{"compound": "BaRhO6Br", "space_group": "P312, #149", "method": "PBEsol+DMFT", "largest lasting moment of a d shell in the paramagnet [μB]": 0.000, "largest instantaneous moment of a d shell [μB]": 1.177}
{"compound": "VIn4", "space_group": "Im-3m, #229", "method": "PBEsol+DMFT", "largest lasting moment of a d shell in the paramagnet [μB]": 1.114, "largest instantaneous moment of a d shell [μB]": 2.184, "mass enhancement of the quasiparticles": 1.878}